DFT results

Compound & Case & Functional & d$_{min}$(O-Ru) [Å] & net atomic charge of the O solute from Bader analysis [e] & Segregation-induced normal expansion of the grain boundary, relative to the undecorated boundary [Å] \\
\hline
O at the (21$\bar{3}$1) twin GB in Ru (hcp) & interstitially segregated, 1.07 solute atoms per square nanometre & r2SCAN & 1.97 & -0.98 & 0.07 \\